Simulation summary

- NiRhPt2 (Cmmm): DFT (r2SCAN) formation energy -0.09 eV/atom
- chromium(III) carbodiimide (#167): r2SCAN shifted to the HSE06 gap refractive index at 589 nm (across c) 2.09, refractive index at 589 nm (along c) 3.47
- AuCs5I4 (#87): r2SCAN+rVV10 hole mass (in the ab plane) 29 m_e, hole mass (along c) 1.2 m_e
- ordered SrSn0.5Si0.5 (#38): DFT (r2SCAN) states at the Fermi level per eV per atom of its element (Sr 4d) 0.38, states at the Fermi level per eV per atom of its element (Sn 5s) 0.026, states at the Fermi level per eV per atom of its element (Sn 5p) 0.17, states at the Fermi level per eV per atom of its element (Si 3p) 0.19
- Cu2Pt9Ta (#123): DFT (r2SCAN) interband ε2 (0.5 eV) 92, interband ε2 (0.75 eV) 69, interband ε2 (1 eV) 49, interband ε2 (1.25 eV) 39, interband ε2 (1.5 eV) 32, interband ε2 (2 eV) 37
- MnY2Li3S6 (#2): DFT (r2SCAN) effective density of valence states at 300 K 6.8e+19 per cm³, distance to the next valence band of its spin 0.68 eV, distance to the valence top of the other spin 0.54 eV
- PuAc2Rb3O6 (#12): r2SCAN shifted to the HSE06 gap refractive index at long wavelengths 1.89, electronic permittivity 3.56, refractive index at 589 nm 1.96, birefringence at long wavelengths 0.097, birefringence at 589 nm 0.132, onset of direct absorption at 1 per μm 2.44 eV
- PtCs3P2 (#15): r2SCAN+rVV10 absorption of a small sphere in water (400 to 700 nm) 10 μm²/μm³, absorption of a small sphere in water (700 to 1350 nm) 4.7 μm²/μm³